Computed values

monoclinic N4OsRu (P2/m) (1/1 superlattice) was studied in PBEsol+SOC (remark: doubtful: it includes the strain energy of another functional's geometry), where its formation energy equals 0.2 eV atom⁻¹.
Within DFT-LDA, cubic AgCuGaSc (F-43m) is found to have a formation energy of -0.4 eV atom⁻¹.
Within r2SCAN meta-GGA, MnP-type TeZr is found to have a formation energy of -1.0 eV atom⁻¹.
Within LAK, hexagonal BiSc (P6_3/mmc) (remark: doubtful: it includes the strain energy of another functional's geometry) is found to have a formation energy of -0.6 eV atom⁻¹.
Within LAK, orthorhombic HfSi2Zr (Pmn2_1) (remark: doubtful: it includes the strain energy of another functional's geometry) is found to have a formation energy of -0.8 eV atom⁻¹.
orthorhombic AlCoFeGaIr2Mn2 (Pmm2) (1/1 superlattice) was studied in r2SCAN+rVV10 (remark: doubtful: it includes the strain energy of another functional's geometry), where its formation energy equals -0.4 eV atom⁻¹.
Within DFT (PBEsol), CdSnSe (Cmme) is found to have a formation energy of -0.2 eV atom⁻¹.
orthorhombic NiRhTa2 (Pmm2) (1/1 superlattice) was studied in DFT-LDA (remark: doubtful: it includes the strain energy of another functional's geometry), where its formation energy equals -0.3 eV atom⁻¹.
Within DFT (PBEsol), tetragonal IrRu2Zr3 (P4/mmm) is found to have a formation energy of -0.7 eV atom⁻¹.
Within r2SCAN+rVV10, ZrNiGe (Pnma) is found to have a formation energy of -0.8 eV atom⁻¹.
hexagonal CaNi3Ru2 (P6/mmm) was studied in DFT (PBEsol), where its formation energy equals 0.2 eV atom⁻¹.
ScNbN2 (R3m) was studied in DFT (PBEsol), where its formation energy equals -1.7 eV atom⁻¹.
Within SCAN+rVV10, hexagonal C2GaInV4 (P-6m2) (3/3 superlattice) (remark: doubtful: it includes the strain energy of another functional's geometry) is found to have a formation energy of -0.5 eV atom⁻¹.
Within MACE-MPA-0 (machine-learned potential), tetragonal MgP2 (I4_122) is found to have a formation energy of -0.3 eV atom⁻¹.
orthorhombic CoCu2Ni (Imm2) was studied in DFT (PBEsol), where its formation energy equals 0.1 eV atom⁻¹.
Within r2SCAN meta-GGA, orthorhombic Cu2GeLa2SiZn4 (Pmm2) (1/1 superlattice) is found to have a formation energy of -0.5 eV atom⁻¹.